## diamond cubic Si (Fd-3m), complex formed by tellurium on a lattice site and tellurium on a lattice site, total magnetic moment 0 μB for q = +2 and 1 μB for q = +1
DD-r2SCAN results
remark: it has rearranged away from the named sites; such barriers missed their lab check, and real ones can be far lower
nonradiative electron capture barrier in the Marcus approximation, charge state +2 before capture: 0.88 eV

## beta-Si3N4, complex formed by a silicon-on-nitrogen antisite defect and a silicon-on-nitrogen antisite defect, charge +1, spin 1/2, on the N site with 3 Si at a mean 1.73 Å and the N site with 3 Si at a mean 1.73 Å, about C3 symmetry, nucleus: N with 3 Si at 1.72 Å, 6.01 Å from the atom with the most spin
HSE06 results
remark: this charge is never the stable one
¹⁴N Fermi contact hyperfine constant: 0.91 MHz
dipolar hyperfine coupling T of ¹⁴N (A∥ = A_iso + 2T): 0.18 MHz
¹⁴N quadrupole coupling constant e²qQ/h: -1.92 MHz
nuclear quadrupole coupling asymmetry η: 0.00
net spin within the atom's Voronoi cell: 0.003 electrons
l = 1 component of the spin population in the atom's PAW sphere: 0.002 electrons

## reorganized form of the bare monoclinic ZrO2 (001) facet after removal of 2.8 O/nm² and addition of 2 F in place of each, reaction O(surface) + 2 HF(g) → 2 F(surface) + H2O(g), 1.07 nm² surface cell
RPBE//r2SCAN+rVV10 results
remark: not checked against measurements
average ΔE of reaction over the coverage range from zero to the present coverage: -2.09 eV
mean ΔE_rxn from 0.9 nm⁻² up to this coverage: -1.91 eV

## F-43m AlSb host with tellurium incorporated at 3.12% of the antimony lattice positions (5.4×10²⁰ cm⁻³), periodically repeated neutral impurity, at the pure host's r2SCAN+rVV10 lattice constants, SOC not included
LAK on r2SCAN geometries results
remark: the same calculation in HSE06 missed its lab check; the sampled k-points may miss some valleys
Fermi level with the valence band maximum set to zero: 1.822 eV
electron optical effective mass: 0.428 m0
unscreened Drude plasma energy: 1.31 eV

## reaction Sc(cyclo[CCHCHCHCH])(Me-amd)(Cp)* → Sc(Me-amd)(Cp)* + cyclo[CCHCHCHCH]* on Al/Sc-terminated Al3Sc(111), Me-amd: N,N'-dimethylacetamidinate
harmonic transition-state theory on r2SCAN+rVV10//rev-vdW-DF2 results
remark: the same calculation in rev-vdW-DF2 missed its lab check on barriers; an adsorbate's ring lies on the surface, and has nearly left its metal
log10 k_f(200 °C) in s⁻¹: 6.8
log10 k_f(300 °C) in s⁻¹: 7.7
log10 k_f(400 °C) in s⁻¹: 8.4

## WO2Cl2 on the Si-terminated (112) surface of tetragonal WSi2 bearing 4.0 N(CH3)2 species per nm², surface cell area 1.24 nm²
rev-vdW-DF2 results
remark: the surface itself rearranges; the layer rearranges into a higher form than its reference, and a lower one may exist
net QTAIM charge on the adsorbate: -2.00 e
ΔΦ_ads: 0.26 eV
upper end of the adsorbate's harmonic vibrational spectrum: 634 cm^-1

## extra W atom in organosilicate glass (SiCOH) with CH2 as a quarter of its bridges, charge state 0, averaged over the lowest-energy site in each cell
r2SCAN+rVV10 on r2SCAN geometries results
remark: not checked against measurements; the glass is a bond-switching model
solution energy relative to bulk W: 4.84 eV
insertion energy relative to an isolated W atom: -3.51 eV

## gaseous TiF4(AsH3), name: (arsine)tetrafluorotitanium
G0W0@ωB97X-D3(BJ)//ωB97X-D3(BJ) results
remark: not checked against measurements
BE of occupied level 1 (levels counted from the highest, degeneracies grouped): 11.3 eV
BE of occupied level 2 (levels counted from the highest, degeneracies grouped): 14.2 eV
BE of occupied level 3 (levels counted from the highest, degeneracies grouped): 14.7 eV
BE of occupied level 4 (levels counted from the highest, degeneracies grouped): 15.4 eV
BE of occupied level 5 (levels counted from the highest, degeneracies grouped): 16.0 eV
BE of occupied level 6 (levels counted from the highest, degeneracies grouped): 16.4 eV

## cubic diamond (C), complex formed by oxygen on a lattice site and arsenic on a lattice site, charge state +1, Cs symmetry
r2SCAN results
mean separation of the defect's oxygen atom from 2 neighbouring carbon atoms: 1.418 Å
net spin magnetic moment: 0 μB

## clean Si0.25Ge0.75(001)-(2×1) surface, band of the antisymmetric As-H stretch of AsH2 bonded to Si (one mode per cell) at the reacting site after the step AsH3(g) → AsH2* + H* (at the two atoms of one dimer (bare Si and bare Si)), cell area 2.5 nm²
rev-vdW-DF2 results
remark: the product may have lower forms
average interatomic distance in the bonds that stretch: 1.540 Å

## aqueous oxidation of the Si-Si bond of SiH3-SiH3 (a cluster model of silicon) by H2O2 with H3O⁺, microsolvated by 3 additional waters, 1 M etchant with its components preassociated, oxidation in a single step
ωB97M-V/SMD//B3LYP-D4 results
remark: this method missed its lab check
log₁₀(k_TST/s⁻¹) per bond (25 °C, [preassociated etchant] = 1 M): -10.4

## Ru (P63/mmc), periodically ordered alloy containing 1 Sn_Ru per 16 Ru lattice sites, neutral Ru15Sn supercell, space group P-6m2, uniaxial tension along [0001], all other stress components relaxed
PBEsol results
remark: not checked against measurements; earlier instabilities weren't tested; the pure host has one before its peak
theoretical tensile strength, taken at the first true-stress peak: 33.9 GPa
engineering strain corresponding to the ideal tensile strength: 12.5 %
solute-induced relative change in the host's ideal strength in tension: -28.8 %

## aqueous cleavage of the Si-N bond of SiCl(OH)2-NHSiH3 (a cluster model of nitride with leftover Cl) by water (helped by NH3), 3 additional explicit water molecules, 1 M etchant, associative mechanism
ωB97M-V/SMD//B3LYP-D4 results
remark: this method missed its lab check
complexation free energy at 25 °C (reactant complex minus separated reactants): 13.2 kJ mol⁻¹
Gibbs energy change at 25 °C on going from the separated reactants to transition state 1 (Si-O formation accompanied by 2 H transfers): 44.7 kJ mol⁻¹
relative Gibbs energy of intermediate 1 (adduct, 25 °C, separated reactants = 0): 2.4 kJ mol⁻¹
ΔG of TS2 vs. separated reactants (H transfer, 25 °C): 65.0 kJ mol⁻¹
ΔG of the second intermediate vs. separated reactants (adduct, 25 °C): -6.5 kJ mol⁻¹
G_rel of the 3rd TS (Si–N bond scission with H transfer, T = 25 °C, zero at isolated reactants): 13.7 kJ mol⁻¹

## Si0.5Ge0.5(100) with Si–Ge dimers carrying OH on the Si and H on the Ge, the Si end alternating from side to side along the row, recoil ejection of Si(OH) from the surface, single trajectory, E_recoil = 8.413 eV, Si(OH) kicked collectively along the outward normal, 2 Si–Si + 1 Si–Ge bonds to the surface, Si depth 2.18 Å below the top atom, cell area 1.22 nm², 0 K
r2SCAN molecular dynamics results
normal translational energy of Si(OH) at t = 8.79 fs: 7.43 eV
normal translational energy of Si(OH) at t = 19.29 fs: 5.14 eV
normal translational energy of Si(OH) at t = 29.79 fs: 3.35 eV
normal translational energy of Si(OH) at t = 44.79 fs: 2.38 eV
normal translational energy of Si(OH) at t = 61.29 fs: 1.85 eV
normal translational energy of Si(OH) at t = 80.79 fs: 1.31 eV

## Pca2₁ HfO2 with Y on 6.25% and Mo on 3.12% of the cation sites, at zero stress, one Hf29Y2MoO64 SQS realization, spatially uniform switching, roles of polar and spacer layers exchanged
PBEsol results
remark: not checked against measurements; another path to the same state is lower
ferroelectric switching barrier: 80.1 meV per formula unit

## a-SiO2 surface at a coverage of 4.1 OH/nm², band of the Si-O stretch of OH bonded to Si (mixed with the antisymmetric Si-O stretch of O bonded to two Si; the lower in wavenumber of 2 such; 2 modes per cell) at the reacting site after the step O-H* + O-SiMe2(NMe2)* → (O)2SiMe2* + HNMe2 (earlier: SiMe2(NMe2)2 binds at O-H and loses NMe2 as HNMe2), cell area 1.5 nm²
PBEsol results
remark: such values missed their lab check in r2SCAN+rVV10; one small patch, and a learned potential made the glass; the product may have lower forms
intensity-weighted band center in the harmonic approximation: 966 cm^-1

## hydroxyl-covered monoclinic HfO2(-111) with OH densities of 2.3 nm⁻² (terminal) and 2.3 nm⁻² (bridging), Si atom (in C4H12NSi; bonded to 2 H and N, and to O of the surface) of the adsorbed product of the step O-H* + SiH2(NEt2)2 → O-SiH2(NEt2)* + HNEt2, surface coverage 0.76 nm⁻²
HSE06 ΔSCF on r2SCAN+rVV10 geometries results
remark: its lab check passed, but had no case like this; the product may have lower forms
E_B(Si 2p3/2) (adsorbate-free surface E_vac = 0, calibrated to one experimental line): 106.22 eV

## F⁻-induced Si–Ge bond scission in the SiGe model cluster SiH2(GeH3)-GeH3 in water, 6 additional explicit water molecules, 1 M etchant, associative mechanism
ωB97M-V/SMD//B3LYP-D4 results
remark: this method missed its lab check
ΔG_PC relative to isolated reactants (T = 25 °C): -25.0 kJ mol⁻¹

## pristine Al(111), Cl atom (bonded to Si, and to Al of the surface; one of 2 alike) of intact adsorbed SiHCl3, surface coverage 0.91 nm⁻²
RPBE ΔSCF on r2SCAN+rVV10 geometries results
remark: its lab check passed, but had no case like this; partly dissociated, with a bond stretched by over 18%; at best metastable, as a reacted form is lower
E_B(Cl 2p3/2) (E_F = 0, calibrated to one experimental line): 198.74 eV

## bare Ta(110) surface, band of the bend of CH bonded to two C and two Ta (mixed with the C-C stretch of CH bonded to two C and two Ta; the 3rd highest in wavenumber of 9 such; one mode per cell) at the reacting site after the step RuCp2 → Ru(C5H5)* + C5H5*, cell area 1.2 nm²
rev-vdW-DF2 results
remark: not checked against measurements; the product may have lower forms
infrared intensity I_⊥ (per cell, field perpendicular to the surface plane): 0.2 km/mol

## Si–H bond oxidation in SiH(OH)2-H by aqueous peracetic acid (PAA), 1 M etchant, +3 explicit H2O, multi-step oxidation
PBE0-D3(BJ)/SMD//B3LYP-D4 results
remark: this method missed its lab check; in ωB97M-V/SMD it lies below a neighboring minimum, so is no barrier from that side
G(TS2, 2 H transfers) − G(separated reactants) at 25 °C: 53.9 kJ mol⁻¹

## substitutional O at the C site near the interface between SiO2 and the polar faces of 4H-SiC, 3.6 Å into 4H-SiC from interface 2 (C face, (000-1), 4H-SiC/SiO2), site bonded to 4 Si
HSE06 results
remark: one site in one model; a metastable level; this method missed its lab check
Fermi level above the amorphous SiO2 VBM at which charge states +1 and 0 have equal formation energy: 3.76 eV
conduction band minimum of amorphous SiO2 minus the (+1/0) charge transition level: 3.71 eV

## amorphous InGaZnO4 generated with a cooling rate of 3 K/ps, Zn atom (neighbours O at 2.05, 2.07, 2.15, 2.20 and 2.46 Å; nearest metal Ga at 2.77 Å; 3.36 Å from the defect) at an O vacancy holding one H (charge 0; as H on metal; the missing O was bonded to 2 In and 1 Ga; nearest metals Ga at 1.7 Å, In at 2.0 Å, In at 2.4 Å, Ga at 3.3 Å and Zn at 3.4 Å)
HSE06 on r2SCAN geometries results
remark: not checked against measurements; a learned potential made the glass; it may ionize in a larger cell; the isotropic part lacks core polarization; this form is never the stable one in HSE06
contact hyperfine coupling to the Zn-67 nucleus: 163 MHz
principal ⁶⁷Zn hyperfine coupling constant of smallest magnitude: 155 MHz
principal value of A(⁶⁷Zn) with the second-largest magnitude: 158 MHz
largest-magnitude principal value of the ⁶⁷Zn hyperfine tensor: 177 MHz

## 3C-SiC (F-43m), Ag on Si's site, net spin 2 μB at charge +1 and 3 μB at charge 0
DD-r2SCAN results
remark: such values missed their lab check
vertical emission energy for radiative electron capture at charge state +1: 1.90 eV
vertical optical ionization energy, electron to the conduction band, initial charge state 0: 2.30 eV
classical (Franck-Condon) emission energy for radiative hole capture at charge 0: 0.30 eV
E_abs for hole photoemission to the valence band from q = +1 (vertical): 0.71 eV

## amorphous In-Zn oxide (In:Zn = 2:1), In atom (bonded to 6 O; 2.95 Å from the defect) at interstitial H (charge -1; as a hydroxyl; nearest metals In at 2.2 Å, In at 2.5 Å, Zn at 2.5 Å, In at 2.9 Å and Zn at 3.2 Å)
r2SCAN results
remark: such values missed their lab check, which had only other elements; a learned potential made the glass; it may ionize in a larger cell; metals trap two of the electrons, and in HSE06 such forms are almost never as stable as charge +1
QCC C_Q for In-115: -220 MHz
asymmetry parameter of the nuclear quadrupole interaction: 0.15

## glassy TiSi2O6, one CO molecule
r2SCAN+rVV10 results
remark: not checked against measurements; a learned potential made the glass; in some cells counted from a lower form of the glass
median over 5 cells of the minimum solution energy (relative to the free gas, negative if bound): -0.41 eV
dissolution energy at the most favorable site including zero-point energy (referenced to the free gas, negative for binding, median across 5 cells): -0.35 eV

## aq. Br2 oxidation of GeH2(OH)-SeGeH3 (Ge-Se bond, GeSe cluster model), 1 M etchant, +3 explicit H2O, multi-step oxidation
PBE0-D3(BJ)/SMD//B3LYP-D4 results
remark: this method missed its lab check
Gibbs free energy of the intermediate (bond intact) relative to the separated reactants at 25 °C: -27.7 kJ mol⁻¹
ΔG_PC relative to isolated reactants (T = 25 °C): -86.9 kJ mol⁻¹

## bare WC(0001), ending in W, ordered monolayer of the carboxylic acid C11H5F17O2 (R-COOH → RCOO* + ½ H2, R = 1H,1H,2H,2H-perfluorodecyl), 3.42 molecules per nm², 1 per cell
rev-vdW-DF2 results
remark: this kind of calculation missed its lab check; such tilts were far too large; a carboxylate has bent over, and binds through its carbon too
cant angle of the chains from the surface normal: 33 deg

## the aqueous equilibrium [NbO(C2H3O2)(OH)2(H2O)2] ⇌ [NbO(C2H3O2)(OH)3(H2O)]⁻ + H⁺, ligand, in any protonation state: acetate
PBE0-D3(BJ)/SMD//B3LYP-D4 with 12 explicit outer waters results
remark: the same calculation in ωB97M-V/SMD missed its lab check; the method's mean absolute error on like measurements is 2.2 log units
pKa (25 °C): 3.2

## HfO2 in the antipolar Pbca structure, dual-substituted on the cation sublattice with 3.12% Sr and 6.25% Ta, fully relaxed, single Hf29Ta2SrO64 SQS
r2SCAN+rVV10 results
volume per cation site: 33.04 Å3

## Sn in place of one Zr atom 1.1 Å below the Si-terminated ZrSi2(021) surface, axes c < a < b, Sn relaxes off the site
BEEF-vdW on rescaled rev-vdW-DF2 geometries results
remark: the same calculation in rev-vdW-DF2 missed its lab check on pure metals
substitution energy E_sub (Sn from solid α-Sn, Zr to solid Zr): 2.82 eV

## clean GaAs(001)-c(4×4)α surface, reaction Sb(CH3)3(g) → Sb(CH3)2* + CH3* (dissociative adsorption; Sb(CH3)2 goes to the Ga atom and CH3 to the As atom) at the two atoms of one dimer (bare Ga and bare As), dimer located midway along its block, lateral cell area 1.28 nm²
r2SCAN+rVV10 results
d(Sb–Ga) at the TS (bond formed): 2.63 Å
d(C–As) at the TS (bond formed): 3.84 Å
TS bond length of the Sb–C bond that is cleaved: 3.22 Å
lower bound on ν_imag at the transition state: 68 cm^-1